DFT results

Within PBE+U, NaVO2 in C2/m is found to have a net magnetic moment of 0.50 μB/atom.

Within r²SCAN+rVV10, tetragonal NbTiO4 in P-4m2, #115 is found to have a net magnetic moment of 0.17 μB/atom.

orthorhombic Ni3Co3WTi in Pmm2, #25 was studied in LDA, where its net magnetic moment equals 0.00 μB/atom.

Within r²SCAN+rVV10, cubic Co3SrO4 in Pm-3m, #221 is found to have a net magnetic moment of 1.12 μB/atom.

Within PBEsol, orthorhombic PdPtCo2 in Pmmm, #47 (under biaxial strain of -0.75% in the (001) plane) is found to have a net magnetic moment of 1.09 μB/atom.

Within r²SCAN, trigonal Cr2Si in P-3m1, #164 (remark: doubtful) is found to have a net magnetic moment of 0.67 μB/atom.

orthorhombic FeHfP in Pnma, #62 was studied in PBE, where its net magnetic moment equals 0.00 μB/atom.

Within LDA, hexagonal ZnCuO2 in P-6m2, #187 (remark: doubtful) is found to have a net magnetic moment of 0.00 μB/atom.

L10 PdMn in P4/mmm, #123 (shear strain of +5.4% between the [100] and [001] directions) was studied in LAK, where its net magnetic moment equals 0.00 μB/atom.

cubic GaTi3 in Fm-3m, #225 was studied in r²SCAN, where its net magnetic moment equals 0.57 μB/atom.

tetragonal NdLaAg2O4 in I-4m2, #119 was studied in PBEsol, where its net magnetic moment equals 0.36 μB/atom.

MnCoNi6 in Pmm2 (+2% uniaxial strain along [010], other dimensions held) was studied in PBEsol, where its net magnetic moment equals 1.06 μB/atom.

Within r²SCAN, cubic Ga6CrLaSc in F-43m, #216 (in the SmLaCrGa6 lattice) is found to have a net magnetic moment of 0.27 μB/atom.

monoclinic SnRuBa2O6 in C2/m, #12 (in the Sr2RuSnO6 lattice) was studied in WC, where its net magnetic moment equals 0.20 μB/atom.

beta-Co (antiferromagnetic order between adjacent (111) planes) was studied in PBEsol, where its net magnetic moment equals 0.00 μB/atom. In the lab, Co (close-packed cubic, Fm-3m) shows a saturation moment per atom of 1.7 μB.

Within vdW-DF, monoclinic FeLi2O3 in C2/m, #12 (under biaxial strain of +1% in the (001) plane) is found to have a net magnetic moment of 0.33 μB/atom.

orthorhombic TlMn2NaF7 in Imm2, #44 was studied in r²SCAN, where its net magnetic moment equals 0.82 μB/atom.

Within r²SCAN, alpha-MnTe in P63/mmc (-3% uniaxial strain along [0001]) is found to have a net magnetic moment of 0.00 μB/atom.

tetragonal NiYB2C2 in I4/mmm, #139 was studied in PBE, where its net magnetic moment equals 0.00 μB/atom.

orthorhombic NiPtCo in Imm2, #44 (under biaxial strain of -2% in the (001) plane) was studied in LDA, where its net magnetic moment equals 0.91 μB/atom.

orthorhombic CrAs (under biaxial strain of -2.4% in the (100) plane) was studied in PBE, where its net magnetic moment equals 1.18 μB/atom. Experimentally, CrAs (zincblende, F-43m) has a saturation moment per atom of 1.5 μB (film, 300 K, epitaxial on GaAs(001), field in plane, SQUID magnetometry).

Within LDA (VWN), rhombohedral GdLuTe2 in R-3m, #166 is found to have a net magnetic moment of 1.70 μB/atom.

Within PBEsol, tetragonal Al3CuPr in I4mm, #107 (shear strain of +2.25% between the [110] and [001] directions) is found to have a net magnetic moment of 0.43 μB/atom.

tetragonal Rh2FeO4 in I4_1/amd, #141 was studied in PBE+U, where its net magnetic moment equals 0.57 μB/atom.